Computed values

5-layer stack of WS2 in AbA BcB AbA BcB CbC stacking, anion positions in capital letters, lowest atomic plane first; rev-vdW-DF2 (remark: not checked against measurements); separation of the closest atomic planes of layers 1 and 2 (numbered bottom to top) 3.051 Å; separation of the closest atomic planes of layers 2 and 3 (numbered bottom to top) 3.050 Å; separation of the closest atomic planes of layers 3 and 4 (numbered bottom to top) 3.050 Å; separation of the closest atomic planes of layers 4 and 5 (numbered bottom to top) 3.056 Å
stack of MoS2, WS2 and WS2 (bottom to top) in AbA BcB AbA stacking, stacking notation starts at the bottom, capitals mark anions, common in-plane lattice imposed on the layers; DFT (LDA) (remark: not checked against measurements); separation of the closest atomic planes of layers 1 and 2 (numbered bottom to top) 2.918 Å; separation of the closest atomic planes of layers 2 and 3 (numbered bottom to top) 2.938 Å
4-layer stack of BN in Ab Ba Ac Ca stacking, anion positions in capital letters, lowest atomic plane first; DFT (LDA) (remark: not checked against measurements); separation of the closest atomic planes of layers 1 and 2 (numbered bottom to top) 3.248 Å; separation of the closest atomic planes of layers 2 and 3 (numbered bottom to top) 3.229 Å; separation of the closest atomic planes of layers 3 and 4 (numbered bottom to top) 3.253 Å
AbA BcB AbA BaB AbA polytype of 5-layer MoS$_2$, anion positions in capital letters, lowest atomic plane first; rev-vdW-DF2 (remark: not checked against measurements); separation of the closest atomic planes of layers 1 and 2 (numbered bottom to top) 3.017 Å; separation of the closest atomic planes of layers 2 and 3 (numbered bottom to top) 3.017 Å; separation of the closest atomic planes of layers 3 and 4 (numbered bottom to top) 3.041 Å; separation of the closest atomic planes of layers 4 and 5 (numbered bottom to top) 3.042 Å
WSe$_2$ multilayer (N = 4) with the atomic-plane sequence AbA CaC AbA BcB, anion positions in capital letters, lowest atomic plane first; optB86b-vdW (remark: not checked against measurements); separation of the closest atomic planes of layers 1 and 2 (numbered bottom to top) 3.200 Å; separation of the closest atomic planes of layers 2 and 3 (numbered bottom to top) 3.199 Å; separation of the closest atomic planes of layers 3 and 4 (numbered bottom to top) 3.199 Å
a stack of MoSe2, MoSe2 and WSe2 (bottom to top) in AbA CaC AbA stacking, sites lettered from the bottom, anions in capitals, strained to a common lattice; optB86b-vdW (remark: not checked against measurements); separation of the closest atomic planes of layers 1 and 2 (numbered bottom to top) 3.167 Å; separation of the closest atomic planes of layers 2 and 3 (numbered bottom to top) 3.187 Å
3-layer stack of H-MoTe2 in AbA BcB CaC stacking, anion positions in capital letters, lowest atomic plane first; DFT (LDA) (remark: not checked against measurements); separation of the closest atomic planes of layers 1 and 2 (numbered bottom to top) 3.333 Å; separation of the closest atomic planes of layers 2 and 3 (numbered bottom to top) 3.334 Å
4-layer stack of InSe in AbbA CaaC AccA CbbC stacking, anion positions in capital letters, lowest atomic plane first; optB86b-vdW (remark: not checked against measurements); separation of the closest atomic planes of layers 1 and 2 (numbered bottom to top) 3.008 Å; separation of the closest atomic planes of layers 2 and 3 (numbered bottom to top) 3.071 Å; separation of the closest atomic planes of layers 3 and 4 (numbered bottom to top) 3.008 Å